Computed values

r²SCAN run on ZrNbTaAu2 (space group Cmcm) finished: average distance between Zr and its 14 nearest neighbours = 3.085 angstrom
BEEF-vdW run on Pb2Sn2SeTe3 (space group C2/m), (100) surface, 7.3 Å thick layer finished: calculated bandgap energy = 0.00 eV
PET-MAD-S 1.6 (machine-learned potential) run on AlNbCN (space group P3m1), (11-20) surface, 4.8 Å thick layer finished: surface energy = 1.87 J/m2
r²SCAN run on WTiO4 (space group I41md), (110) surface, 11.9 Å thick layer finished: vacuum work function = 4.74 eV
r²SCAN+rVV10 run on Mg2CoAl3 (space group P63/mmc), neutral Mg vacancy, 36-atom cell, from the pure elements finished: defect formation energy = 1.86 eV
GGA-PBEsol run on Ag3Zn3Al (space group P63/m), (0001) surface, 4.4 Å thick layer (remark: doubtful) finished: density of electronic states g(E) within roughly 0.2 eV on either side of the Fermi level = 0.558 states/eV per atom
EAM (force field) run on Ag7Al (space group I4/mmm) finished: K_0 = 100 GPa
GGA-PBEsol run on HMnCl3, sheet finished: electron affinity χ = 4.32 eV
LDA run on beta-KP2BiSe6, neutral point defect V_Se (site 2 of 6), 40-atom simulation cell finished: calculated largest eigenvalue gap in the neighborhood of the Fermi level = 1.390 eV, calculated electronic gap between occupied and empty levels = 1.390 eV
GGA-PBEsol run on Sc3PtGa2Al3 (space group P-62m) finished: density of electronic states g(E) within roughly 0.2 eV on either side of the Fermi level = 0.272 states/eV per atom, Voigt–Reuss–Hill shear modulus = 79.83 GPa, VRH-averaged elastic modulus E = 192.8 GPa, single-crystal elastic constant C11 = 199.9 GPa, single-crystal elastic constant C12 = 50.57 GPa, single-crystal elastic constant C13 = 72.14 GPa
HSE run on Sc3SiS2 (space group C2/m), Ti substituting for Sc (site 1 of 2), 1 in 15 finished: density of electronic states g(E) within roughly 0.4 eV on either side of the Fermi level = 0.273 states/eV per atom
GGA-PBEsol run on Pd7InGe2 (space group I4/mmm), (100) surface, 8.0 Å thick layer finished: surface energy = 1.47 J/m2